First-principles data

Crystal, System, Method, Remark, "Mo 3d5/2 XPS shift due to initial-state effects, relative to Mo with 6 bonded F neighbors in MoF₆ vapor [eV]"
bare β-Ga2O3(010), "Mo atom (bonded to 6 F, and to O of the surface) of intact adsorbed MoF6, coverage 0.73 per nm²", r²SCAN ΔSCF on r²SCAN+rVV10 geometries, "not checked against measurements; the surface is metastable, as it has a lower form; partly dissociated, with a bond stretched by over 18%; at best metastable, as a reacted form is lower; a bond of the surface opens; less sure for a transition metal in a compound", -1.61